First-principles data

Q: What does PBE give for Mn2NbMoO8 (space group Pm) (remark: doubtful)?
A: The net magnetic moment is 0.63 μB per atom.

Q: What does LAK give for TaMoN2 (space group P-3m1)?
A: The density of states within about 0.2 eV of the Fermi level is 0.418 states/eV per atom and the mean Fermi velocity is 5.950 10⁵ m/s.